First-principles data

WC run on orthorhombic O5 Sb2 in #55 finished: theoretical band gap = 0.00 eV [experimental value: O5 Sb2 (phase not stated): band gap 3.0 eV (anodic passive film on the metal)]
HSE06 run on monoclinic C₆H₈Cl₂N₂Pt in #13 finished: theoretical band gap = 2.98 eV
r2SCAN run on rhombohedral Lu1 O1 P1 Zn1 in #166, +2.4% uniaxial strain along [0001] finished: theoretical min. direct gap = 1.183 eV
PBEsol run on orthorhombic Ag6 Mn1 Ni5 in #71 finished: bulk modulus B = 153 GPa
LDA run on C6H6N2OSe2 in P21, on the lattice of C6H6N2OS2 (remark: doubtful) finished: CBM effective mass = 4.29 mₑ
LDA run on tetragonal Cu1 Nb1 in #129 (remark: doubtful: it includes the strain energy of another functional's geometry) finished: E_form = 0.18 eV atom⁻¹
HSE06 run on Ni3Cd in Pmm2 finished: electronic density of states near the Fermi level (within about 0.2 eV) = 0.308 states/eV per atom, spin polarization ratio near the Fermi energy = -17.96 %, maximum local spin moment = 0.925 Bohr magnetons
r2SCAN run on orthorhombic Co1 Mo1 W1 in #44 finished: theoretical band gap = 0.00 eV
PBEsol+SOC run on rhombohedral C1 Fe3 in #167, spins parallel finished: net spin moment = 1.30 Bohr magnetons per atom [experimental value: C1 Fe3 (cementite, Pnma): saturation moment per atom 1.2 μB (291 K, average per Fe atom at 18 C)]
mBEEF run on tetragonal Hf1 Si1 Ti1 in #129 finished: average volume per atom = 17.3 Å3/atom
r2SCAN run on SnCd3Se4 in I4/mmm finished: average volume per atom = 24.0 Å3/atom
PBEsol run on HgSiCl6 in R-3 finished: theoretical band gap = 1.59 eV
r2SCAN+D3(BJ) run on HfPtSnS6 in Cm finished: theoretical density = 5.921 g/cm³, mean nearest-neighbor separation = 2.456 Å, lattice parameter along the a axis = 13.38 Å, b = 3.603 Å, cell length c = 8.250 Å, conventional unit cell angle β = 105.0 °
PET-MAD-S 1.6 (machine-learned potential) run on cubic Ag2 Al1 F6 Na1 in #225 finished: longitudinal sound speed in the polycrystalline material = 4.524 km/s, polycrystalline transverse sound velocity = 2.273 km/s, Debye temperature from elastic constants = 329.0 K
r2SCAN run on AuIn2SnBi in P3m1, +3% biaxial strain in the (0001) plane, other dimensions held finished: electronic density of states near the Fermi level (within about 0.2 eV) = 0.467 states/eV per atom, strain energy per atom = 15.85 meV atom⁻¹, average in-plane stress (σxx + σyy)/2 (tensile > 0) = 2.798 GPa
r2SCAN run on Al3In3N3P2As in P1 (remark: doubtful: the result may have an error that comes from the set-up or the analysis) finished: mean radius of the first coordination shell around the indium site = 2.301 Å
optPBE-vdW run on tetragonal Al5 Co4 Mo1 in #123, +2.4% biaxial strain in the (001) plane finished: electronic density of states near the Fermi level (within about 0.2 eV) = 0.746 states/eV per atom, average in-plane stress (σxx + σyy)/2 (tensile > 0) = 6.007 GPa
PBEsol run on trigonal Cd1 Hg1 Mg1 S3 in #156 (remark: doubtful) finished: static dielectric constant ε0 = 12.0
HSE03 run on orthorhombic Cd1 Mn2 O4 in #74 finished: minimum optical phonon frequency ω_min at the Γ point (imaginary modes negative) = 68.23 1/cm
HSE06 run on tetragonal rutile SnO₂ (remark: doubtful: two programs disagree under PBEsol) finished: theoretical band gap = 2.90 eV [experimental value: band gap 3.6 eV (n-type)]
r2SCAN run on tetragonal Au1 Ca1 Ga1 La1 in #129 (remark: doubtful) finished: energy difference ΔE with respect to the F4̄3m ordered configuration = 42.79 meV atom⁻¹
PET-MAD-S 1.6+D3(BJ) (machine-learned potential) run on rhombohedral O1 Tl2 in #166, -0.75% uniaxial strain along [11-20] finished: strain energy per atom = 0.159 meV atom⁻¹, uniaxial stress (tension positive) = -0.331 GPa
LDA run on rhombohedral F6 Ge1 Te1 in #148, at 10 GPa finished: average volume per atom = 12.6 Å3/atom
MACE-MPA-0 (machine-learned potential) run on Ti3Co5 in Cmmm (remark: without LO-TO splitting) finished: highest Γ-point phonon frequency = 296 1/cm